LDA+U predicts that a substitutional Cl impurity at the F site in LiSrCuF6 (P312, trigonal) (1 in 18) has a M_tot per cell of 4 μB and a highest spin magnetic moment among all atomic sites of 1.107 μB.
HSE06 predicts that the (110) surface of cubic lithium iodide (6.3 Å film) has a computed smallest direct gap of 4.182 eV. As measured, bulk LiI (NaCl structure, Fm-3m) has a band gap of 6.1 eV.